DFT (r2SCAN) gives Cs2SnZn2Te4 in C2/m, no. 12 a hole effective mass (harmonic mean over directions) of 0.776 m₀. DFT (r2SCAN) predicts that BaSrCaPbSe4 in P2/m, no. 10 (remark: doubtful) has a hole effective mass (harmonic mean over directions) of 0.528 m₀. DFT-PBEsol predicts that LaAgSeTe in R-3m, no. 166 has a hole effective mass (harmonic mean over directions) of 0.652 m₀. rev-vdW-DF2 gives SnGeZrF8 in Cm, no. 8 a hole effective mass (harmonic mean over directions) of 1.383 m₀ and an alloy formation enthalpy from the C2/m parent compounds Ge2ZrF8 and Sn2ZrF8 of -3.030 meV/atom.